Computed values

With r2SCAN+rVV10, we obtain for a freestanding (011)-oriented ZrO₂ thin film 8 cation layers thick, cut from the ferroelectric orthorhombic Pca2_1 phase (polar axis c, with 1 × (O²⁻ added on the positive face and O²⁻ taken off on the negative face) per 38 Å² cell) (remark: not checked against measurements) a parent-crystal ΔE vs. bulk monoclinic (P21/c) of 34.8 meV per cation.

Calculations on a free-standing (011) slab of nonpolar orthorhombic (Pbcn) Hf₀.₅Zr₀.₅O₂ with 3 cation layers (4.9 x 5.7 x 5.2 Å reference cell for hkl, interleaved Hf and Zr planes, uncovered surfaces) with HSE06 on r2SCAN+rVV10 geometries (remark: not checked against measurements) yield a parent-crystal ΔE vs. bulk monoclinic (P21/c) of 84.1 meV per cation.

Calculations on an isolated slab with 12 metal-atom layers built from bulk Fm-3m HfO₂ in the (110) orientation (pristine surface, fixed symmetry) with r2SCAN+rVV10 (remark: not checked against measurements) yield a parent-crystal ΔE vs. bulk monoclinic (P21/c) of 203.1 meV per cation.